{"formula": "GdAsS", "sg": "Pnma", "xc": "r²SCAN", "mean Gd Bader volume [Å^3]": 16.3, "mean As Bader volume [Å^3]": 22.8, "mean S Bader volume [Å^3]": 25.0}
{"formula": "Ni2Sc2O7", "sg": "Fd-3m", "xc": "r2SCAN+U", "mean Ni Bader volume [Å^3]": 6.7, "mean Sc Bader volume [Å^3]": 8.2, "mean O Bader volume [Å^3]": 10.8}